Calculated properties

r2SCAN gives monoclinic ordered Sb₂S₁.₅TeSe₀.₅ in Pm, No. 6 (remark: doubtful: it includes the strain energy of another functional's geometry) a mixing enthalpy with respect to P21/m Sb₄S₃Se₃ and P21/m Sb₄S₃Te₃ of 4.386 meV per atom.